First-principles data

stannite Ag2CdGeSe4 by HSE06 → Young's modulus 43.4 GPa, shear modulus 16 GPa, bulk modulus 50 GPa, universal index of elastic anisotropy 0.75
Ca3AlAs3 [Pnma] by HSE06 → Young's modulus 78.4 GPa, shear modulus 32 GPa, bulk modulus 49 GPa, universal index of elastic anisotropy 0.11
tetragonal Cu1 Ga1 Hg2 S4 [I-42m] by HSE06 → Young's modulus 65.9 GPa, shear modulus 25 GPa, bulk modulus 67 GPa
tetragonal Mg1 Se4 Zn3 [I-42m] by HSE06 → Young's modulus 65.9 GPa, shear modulus 25 GPa, bulk modulus 59 GPa
Li3LaAs2 [P-3m1] by HSE06 → Young's modulus 101.9 GPa, shear modulus 43 GPa, bulk modulus 54 GPa, universal index of elastic anisotropy 0.93